With DFT-PBE, we obtain for Ca2Pd2Ge [Fdd2] (remark: doubtful: it includes the strain energy of another functional's geometry) a formation energy of -0.74 eV per atom. With DFT-PBEsol, we obtain for Co3Al2Fe [P-3m1] (remark: doubtful: it includes the strain energy of another functional's geometry) a formation energy of -0.39 eV per atom. Calculations on Al3InPAs3 [Amm2] with DFT-PBEsol yield a formation energy of -0.39 eV per atom. With DFT-r2SCAN, we obtain for Zr3Ru3V2Si [P-6] a formation energy of -0.43 eV per atom. Calculations on TiMo3N2 [Imm2] with DFT-PBEsol yield a formation energy of -0.73 eV per atom. With DFT-r2SCAN, we obtain for KZnBi [P4/nmm] a formation energy of -0.35 eV per atom. With DFT-PBEsol, we obtain for Y2ScGaN4 [Cm] a formation energy of -1.37 eV per atom. Calculations on Ge2SnN4 [R3m] with DFT-r2SCAN (remark: doubtful: it includes the strain energy of another functional's geometry) yield a formation energy of 0.06 eV per atom.